First-principles data

formula; space group; system; method; theoretical smallest direct gap [eV]; measured
zinc oxide ZnO; R3m, No. 160; under uniaxial strain of +4.5% in the [0001] direction; HSE; 2.311; unstrained ZnO (P63mc): band gap 3.37 eV (300 K)
lanthanum scandium indium nitride LaScInN₃; Imm2, No. 44; using the YScInN₃ cell parameters; PBE0; 2.401; -
chalcopyrite AgAlTe₂; -; -; revM06; 3.584; band gap 2.2 eV (chalcopyrite)
indium titanium fluoride In₂TiF₆; C2/m, No. 12; -; HSE; 2.334; -
Cs₂SrMgI₂Br₄; I4/mmm, No. 139; using the Cs₂CaMgI₂Br₄ cell parameters; PBEsol+D3; 3.784; -
Pb₃ZnS₂Se₂; R3m, No. 160; using the Pb₃CdS₂Se₂ cell parameters; GGA-PBEsol; 0.583; -
BaSeBr; Immm, No. 71; using the BaSeI cell parameters; HSE; 3.038; -
strontium silver magnesium phosphide Sr₃Ag₂Mg₂P₄; P3̄m1, No. 164; -; optB86b-vdW; 0.556; -
YCd₂PO₆; R3̄, No. 148; -; GGA-PBEsol; 2.026; -
strontium zirconium lead oxide Sr₄Zr₃PbO₁₂; Im3̄m, No. 229; -; r2SCANh; 4.269; -
sodium silver indium sulfide NaAgIn₂S₄; I4̄, No. 82; using the NaAgGa₂S₄ cell parameters; GGA-PBEsol; 1.258; -
MgCu₂SnSe₃Te; Cm, No. 8; -; mTASK; 0.627; -